DFT results

| crystal | symmetry | method | result |
|---|---|---|---|
| TiVO$_3$ | No. 161 | Boltzmann equation in r2SCAN+U | share of the lattice thermal conductivity that is tunnelling between modes at 300 K by the Boltzmann equation in r2SCAN+U 2.38 %; mean width of the phonons, as a share of their frequency, at 300 K by the Boltzmann equation in r2SCAN+U 1.27 % |
| LiVF3 | R3c | Boltzmann equation in r2SCAN+U | share of the lattice thermal conductivity that is tunnelling between modes at 300 K by the Boltzmann equation in r2SCAN+U 18.00 %; mean width of the phonons, as a share of their frequency, at 300 K by the Boltzmann equation in r2SCAN+U 4.00 % |
| CuCr$_2$O$_4$ | No. 141 | Boltzmann equation in r2SCAN+U | share of the lattice thermal conductivity that is tunnelling between modes at 300 K by the Boltzmann equation in r2SCAN+U 8.00 %; mean width of the phonons, as a share of their frequency, in r2SCAN+U at 300 K 2.6 % |
| Pr$_2$MnTiO$_6$ | No. 14 | Boltzmann equation in r2SCAN+U | share of the lattice thermal conductivity that is tunnelling between modes at 300 K by the Boltzmann equation in r2SCAN+U 11.00 %; mean width of the phonons, as a share of their frequency, in r2SCAN+U at 300 K 3.2 % |
| ScWO$_4$ | No. 65 | Boltzmann equation in r2SCAN+U | share of the lattice thermal conductivity that is tunnelling between modes at 300 K by the Boltzmann equation in r2SCAN+U 1.62 %; mean width of the phonons, as a share of their frequency, at 300 K by the Boltzmann equation in r2SCAN+U 1.62 % |
| BeFe2O4 | Pnma | Boltzmann equation in r2SCAN+U | share of the lattice thermal conductivity that is tunnelling between modes at 300 K by the Boltzmann equation in r2SCAN+U 5.13 %; mean width of the phonons, as a share of their frequency, at 300 K by the Boltzmann equation in r2SCAN+U 1.68 % |
| Ca$_2$Ge$_3$O$_8$ | No. 12 | Boltzmann equation in r2SCAN+U | share of the lattice thermal conductivity that is tunnelling between modes at 300 K by the Boltzmann equation in r2SCAN+U 6.37 %; ratio of the best direction's lattice thermal conductivity to the worst's at 300 K by the Boltzmann equation in r2SCAN+U 1.67; lattice thermal conductivity in its worst direction at 300 K by the Boltzmann equation in r2SCAN+U 6.05 W/(m K); mean width of the phonons, as a share of their frequency, at 300 K by the Boltzmann equation in r2SCAN+U 2.53 %; mean lattice thermal conductivity at 300 K by the Boltzmann equation in r2SCAN+U 7.62 W/(m K); mean lattice thermal conductivity in r2SCAN+U at 300 K in grains of 50 nm 4.1 W/(m K) |
| Ca$_2$Mn$_3$O$_8$ | No. 12 | Boltzmann equation in r2SCAN+U | share of the lattice thermal conductivity that is tunnelling between modes at 300 K by the Boltzmann equation in r2SCAN+U 1.76 %; mean width of the phonons, as a share of their frequency, at 300 K by the Boltzmann equation in r2SCAN+U 0.77 % |